{"compound": "Y5Rh4Pd", "space_group": "P4/mmm", "method": "r2SCAN", "bandwidth of hyperbolic dispersion [eV]": 0.00, "absorptive part ε_2 of the interband dielectric function averaged from 800 to 2500 nm": 32}
{"compound": "Y2Cu3Ga5", "space_group": "No. 115", "method": "r2SCAN", "bandwidth of hyperbolic dispersion [eV]": 0.00, "absorptive part ε_2 of the interband dielectric function averaged from 800 to 2500 nm": 26}
{"compound": "La3Y2Ag3", "space_group": "No. 71", "method": "r2SCAN", "bandwidth of hyperbolic dispersion [eV]": 0.00, "absorptive part ε_2 of the interband dielectric function averaged from 800 to 2500 nm": 35}
{"compound": "Ba2Pt4Ga3Ge", "space_group": "No. 115", "method": "r2SCAN", "bandwidth of hyperbolic dispersion [eV]": 0.00, "absorptive part ε_2 of the interband dielectric function averaged from 800 to 2500 nm": 37}